Simulation summary

With r2SCAN, we obtain for the LaPdSn₂ (100) surface in Cmcm (film thickness 11.2 Å) a work function of 3.72 eV.

With optB88-vdW, we obtain for a (101)-cut slab of HfPt₂ (film thickness ca. 13 Å, Miller indices {301} in the underlying tetragonal lattice, Cu substitution at the outermost Pt positions) a work function of 4.55 eV.

Calculations on the Ti₂In (112̄0) surface in P6₃/mmc (film thickness 7.0 Å) with LDA yield a work function of 4.54 eV.

Calculations on the (110) surface of Pt4AuCu in P4/mmm (3.9 Å film) with r2SCAN+SOC yield a work function of 5.55 eV.